{"compound": "orthorhombic AgAlZn", "space_group": "Imm2", "method": "r2SCAN", "field gradient Vzz (Al) [×10²¹ V/m²]": -1.45, "field gradient's asymmetry (Al)": 0.47, "quadrupole coupling size (Al) [MHz]": 5.12, "highest NQR line (Al) [MHz]": 1.48}
{"compound": "orthorhombic Cl₆GeSc₄", "space_group": "Pbam", "method": "r2SCAN+rVV10", "field gradient Vzz (Ge) [×10²¹ V/m²]": -2.11, "field gradient's asymmetry (Ge)": 0.85, "quadrupole coupling size (Ge) [MHz]": 10.0, "highest NQR line (Ge) [MHz]": 1.56}